Calculated properties

[r2SCAN+rVV10] chlorinated α-Al2O3(0001), with 5.1 terminal Cl and 5.1 bridging OH per nm², reaction O-H* + Zr(NMe2)4 → O-Zr(NMe2)3* + HNMe2 (first ligand exchange), 1.37 nm² cell: ZPE correction to the forward barrier from an intermediate = -0.04 eV, zero-point energy correction to the transition-state energy relative to the separated reactants = 0.07 eV, change in the pre-reaction adsorption energy on including ZPE = 0.07 eV
[PBEsol] NH2/NH-terminated β-Si3N4(0001) (6.0 NH2 nm⁻², 6.0 NH nm⁻²), band of the bend of NH bonded to two Si (the highest in wavenumber of 3 such; one mode per cell) at the reacting site after the step N-H* + B2H6 → N-B2H5* + H2, 1.5 nm² cell (remark: such values missed their lab check in r2SCAN+rVV10; the product may have lower forms): harmonic normal-mode frequency = 1213 1/cm
[r2SCAN+rVV10] initially bare ZrN(100), after replacing 7.2 N per nm² by O, removal of one surface atom as ZrO2(g), 0.84 nm² cell (remark: not checked against measurements; an upper bound): energy cost of removal at the easiest site found, with any ligands abstracted from the surface = 8.59 eV
[PBEsol + Landauer transport] Ag at the Σ3 (112)[1-10] symmetric tilt grain boundary in fcc Ir, substituting for Ir, 5.52 solute atoms per nm² (remark: the same calculation in r2SCAN missed its lab check on pure metals' clean boundaries; may not be converged): change in specific resistance relative to the clean grain boundary = 0.2 fΩ m², RA = 0.762 fΩ m², R̄ = 60.6 %, G/A (Landauer) = 0.7946 ×10¹⁵ S/m²
[r2SCAN+rVV10] LiF surface with (100) orientation, ligand transfer F* + Sn(CH3)4 → CH3* + SnF(CH3)3, which hands CH3 to a top Li atom (originally bonded to 5 F), 1.18 nm² cell: C-Li distance of the newly formed bond in the product = 2.35 Å
[r2SCAN] cubic MgAl2O4 (Fd-3m), spinel structure, in tension along [100], other stresses relaxed: volume strain εV in tension at ε = 1% = 0.3 %, volume strain εV in tension at ε = 2.5% = 0.7 %, volume strain εV in tension at ε = 5% = 1.6 %, volume strain εV in tension at ε = 7.5% = 2.5 %, volume strain εV in tension at ε = 10% = 3.5 %, volume strain εV in tension at ε = 12.5% = 4.6 %
[ωB97M-V/SMD//B3LYP-D4 with 12 explicit outer waters] the aqueous equilibrium [Fe(C6H4O2)(H2O)4] + C6H4O2²⁻ ⇌ [Fe(C6H4O2)2(H2O)]²⁻ + 3 H2O, ligand, in any protonation state: catecholate (remark: this method missed its lab check; the method's mean absolute error on like measurements is 2.5 log units): base-10 logarithm of the binding constant K at 25 °C = 4.9, ΔrG° at 25 °C = -27.8 kJ/mol
[r2SCAN] HfZrO4 (Pc), C on O's site next to Mg on Hf's site, an ordered alloy, in its lowest form at each charge (remark: not checked against measurements): ε(-1/+2) − Ev = 2.79 eV, ∂(ε(+2/-1) − E_VBM)/∂P = 3 meV/GPa, pressure coefficient of the energy separation from the (+2/-1) level up to the CBM = 10 meV/GPa